Computed values

Compound & Symmetry & System & Functional & Remark & Energy relative to the P1 order with 40% unlike pairs [meV/atom] \\
\hline
triclinic Ag$_{3}$Co$_{3}$NiRu & P1, no. 1 & 47% unlike-species pairs, P1 ordering & HSE06 & doubtful: it includes the strain energy of another functional's geometry & -12.13 \\
triclinic Co$_{4}$Ni$_{2}$Pd$_{5}$Pt & P1, no. 1 & 25% unlike-species pairs, P1 ordering & HISS & doubtful: it includes the strain energy of another functional's geometry & -9.296 \\